Computed values

fcc Cu symmetric tilt Σ5 (310)/[001] GB with Zn solute, most stable site, one solute atom per 0.81 nm²
functional: r2SCAN
distance between the zinc solute and its closest copper neighbor: 2.58 angstrom
Bader charge on the Zn solute atom: 0.35 e
zinc solute atomic volume from Voronoi analysis: 14.4 Å^3